Simulation summary

trigonal PrAg3Sb2 (P-3m1)
functional: DFT-PBEsol
magnetic moment per atom: 0.3 μ_B/atom

hexagonal YNi3Si2 (P6/mmm), on the lattice of YRh3Si2
functional: DFT-PBEsol
magnetic moment per atom: 0.0 μ_B/atom

tetragonal MnPtCu2 (P4/mmm), at 7.5 GPa
functional: DFT-PBEsol
magnetic moment per atom: 1.1 μ_B/atom

monoclinic Co2CuAl4 (C2/m)
functional: HSE12s
magnetic moment per atom: 0.4 μ_B/atom

rhombohedral LiOsBr6 (R-3m), at 1 GPa
functional: DFT (LDA)
magnetic moment per atom: 0.2 μ_B/atom

tetragonal CrCoPd6 (P4/mmm)
functional: HSE03
remark: not the ground state
magnetic moment per atom: 0.9 μ_B/atom

FeCN2 (P63/mmc)
functional: DFT (r2SCAN)
remark: not the ground state
magnetic moment per atom: 1.0 μ_B/atom

CrPt4Au3 (I4/mmm), on the lattice of CrPt4Cu3
functional: DFT (r2SCAN)
magnetic moment per atom: 0.4 μ_B/atom